DFT results

K7AsS2 (Cmcm), (131) surface, against: water; band alignment in DD-RSH-CAM (as a correction to r2SCAN+rVV10); conduction-band margin for HER at pH 7 from DD-RSH-CAM 3.88 eV; DD-RSH-CAM band-edge overpotential available for oxygen evolution at pH 7 -2.84 eV; limiting overpotential available for photocatalytic splitting of neutral water from DD-RSH-CAM -2.84 eV